{"compound": "KSc2NbO6", "space_group": "R3", "method": "DFT (r2SCAN)", "remark": "doubtful", "CBM effective mass [m0]": 3.48}
{"compound": "scandium(III) telluride (Sc2Te3)", "space_group": "Fmm2, No. 42", "method": "TASK", "calculated lowest direct bandgap [eV]": 1.665}
{"compound": "Mg2Hg2ZnTe5", "space_group": "I-4m2", "system": "+2% biaxial strain in the (001) plane", "method": "DFT (r2SCAN)", "harmonic average of the effective mass of holes over crystal directions [m0]": 0.238, "energy difference ΔE with respect to the unstrained lattice [meV per atom]": 3.377, "mean biaxial stress (tension positive) [GPa]": 0.808}
{"compound": "DyZnSi", "space_group": "P-6m2, No. 187", "method": "DFT-PBEsol", "net magnetic moment μ [μ_B/atom]": 1.62}
{"compound": "ZrIn2Ga", "space_group": "I4/mmm, No. 139", "method": "PET-OMat-S (machine-learned potential)", "remark": "without LO-TO splitting", "highest phonon wavenumber at q = 0 (without LO–TO splitting) [cm^-1]": 183}
{"compound": "Fe2NiB3", "space_group": "R32", "system": "on the lattice of Fe2RuB3", "method": "DFT-PBEsol", "net magnetic moment μ [μ_B/atom]": 0.25}
{"compound": "MoSTe", "space_group": "R-3m, No. 166", "method": "rev-vdW-DF2", "density [g/cm^3]": 6.797, "mean nearest-neighbor separation [Å]": 2.532, "length of lattice vector a [Å]": 3.325, "unit cell dimension c [Å]": 39.14, "avg. NN distance at the Mo site (3 neighbors) [Å]": 2.408}
{"compound": "Sn3S3Se2Te", "space_group": "P3m1, No. 156", "system": "+1.6% biaxial strain in the (0001) plane", "method": "rev-vdW-DF2", "energy difference ΔE with respect to the unstrained lattice [meV per atom]": 4.177, "mean biaxial stress (tension positive) [GPa]": 1.632}